Calculated properties

layered hexagonal GaN alloyed with Li and Nb (8.33% and 8.33% of the cation sublattice, respectively), flat layers imposed, stress-free, Ga<sub>40</sub>Li<sub>4</sub>Nb<sub>4</sub>N<sub>48</sub> SQS supercell, one configuration by HSE06 on r²SCAN+rVV10 geometries (remark: not checked against measurements) → VBO vs. wurtzite phase, anion-site alignment 0.32 eV, conduction-band offset relative to the wurtzite phase, aligned at the anions 0.27 eV
calcium-substituted bulk Al<sub>0.75</sub>Sc<sub>0.25</sub>N in the graphite-like hexagonal phase (sheets held planar, 6.25% of cations substituted, compensated by removing 2.08% of the nitrogen), stress-free, Al<sub>33</sub>Sc<sub>12</sub>Ca<sub>3</sub>N<sub>47</sub> SQS supercell, one configuration by HSE06 on r²SCAN+rVV10 geometries (remark: not checked against measurements) → VBO vs. wurtzite phase, anion-site alignment 0.83 eV, conduction-band offset relative to the wurtzite phase, aligned at the anions 0.01 eV